Task: estimate the transition-state theory on rev-vdW-DF2//r2SCAN+rVV10 result for the reaction MoOCl3* + H2 → MoHOCl2* + HCl on amorphous HfO2 with 6.7 OH per nm², carrying the product of MoOCl4 → MoOCl3* + Cl* (1.19 nm² cell, gas at 10 Pa) (remark: not checked against measurements; a lower path may exist; one patch of a glass that a learned potential made; other bonds change too; the precursor's own reaction is doubtful; the reference surface relaxed to a lower form).
Answer: log10 of the net rate per site in s⁻¹ at 150 °C, for this reaction in the absence of competing ones -12.0, log10 of the net rate per site in s⁻¹ at 250 °C, for this reaction in the absence of competing ones -9.2, log10 of the net rate per site in s⁻¹ at 350 °C, for this reaction in the absence of competing ones -7.4 and log10 of the net rate per site in s⁻¹ at 450 °C, for this reaction in the absence of competing ones -6.0